First-principles data

1. Ti₃Nb₂Al₂ (No. 166), neutral vacant niobium site, supercell size: 28 atoms: LAK density of states within about 0.4 eV of the Fermi energy 0.884 states/eV per atom
2. SiSn (P4322): LAK computed minimum direct band gap 0.492 eV
3. Rh₅Cu (No. 123): WC density of states within about 0.2 eV of the Fermi energy 1.340 states/eV per atom
4. ordered In₀.₅Al₀.₅P₀.₅Sb₀.₅ (No. 9), (010) face, 17.0 Å slab: PBEsol+D3(BJ) conduction band minimum below the vacuum level 3.93 eV
5. Tl₂ZnF₄ (No. 139): HISS computed band gap 5.32 eV
6. AgZn₂MnS₄ (No. 121), substitutional aluminum impurity at the zinc site, substituted fraction x = 1/8: r²SCAN substitution energy -1.67 eV
7. L12 Ni3Ge (Pm-3m), Li substituting for Ge, 1 in 8: r²SCAN density of states within about 0.4 eV of the Fermi energy 0.600 states/eV per atom, DOS spin polarization near EF -33.57 %, cell spin magnetic moment 4.503 μ_B, maximum atom-resolved spin moment 0.261 μ_B
8. TaVO₅ (No. 85): GGA-PBEsol a-axis length 6.801 Å, lattice parameter c 3.973 Å, density 5.636 g cm⁻³, avg. NN distance rNN 1.741 Å, min. internuclear distance 1.706 Å